DFT results

reduced-density amorphous InGaZnO₄ (ρ = 4.75 g cm⁻³), O atom (neighbours Ga at 1.96 Å (which has 4 O), Ga at 1.97 Å (4 O), Zn at 2.07 Å (3 O), Zn at 2.07 Å (4 O); 1.94 Å from the defect) at an O vacancy holding one H (charge +1; as H on metal; the missing O was bonded to 1 In, 1 Ga and 1 Zn; nearest metals Zn at 1.8 Å, Ga at 2.2 Å, In at 2.2 Å, Ga at 3.2 Å and Zn at 3.7 Å) by DFT (r2SCAN) (remark: such values missed their lab check; a learned potential made the glass) => ¹⁷O quadrupolar coupling constant C_Q -1.93 MHz, EFG tensor asymmetry 0.54
amorphous In-Ga-Zn-O (In:Ga:Zn = 1:3:2), O atom (bonded to 3 Ga and 1 Zn at 1.85 to 2.12 Å), defect-free quenched configuration #3 by DFT (r2SCAN) (remark: such values missed their lab check; a learned potential made the glass) => ¹⁷O quadrupolar coupling constant C_Q 2.69 MHz, EFG tensor asymmetry 0.68